Calculated properties

compound & symmetry & system & theory & remark & relaxed interlayer spacing (layers 1 and 2 from the top) [Å] & relaxed interlayer spacing (layers 2 and 3 from the top) [Å] & relaxed interlayer spacing (layers 3 and 4 from the top) [Å] \\
\hline
NbAs (niobium arsenide) & I41md, no. 109 & freestanding (112) thin film (t = 0.68 nm), non-symmetric slab, 6 layers of atoms, niobium-terminated upper face decorated with ordered hydrogen adatoms at an areal density of 3.2 nm⁻² & r2SCAN & magnetic here, unlike the bulk, perhaps spuriously & 0.029 & 2.069 & 0.396 \\
Al3Sc & Pm-3m & free-standing 1.3 nm thick (110) film, 9 atomic layers, both faces Al-terminated, with 4.2 H atoms/nm² adsorbed in an ordered layer on the top face & r2SCAN & - & 1.378 & 1.484 & 1.451 \\